DFT results

monoclinic CdMg2Te4Zn (space group Pm) by DFT (r2SCAN) → calculated lowest direct bandgap 1.774 eV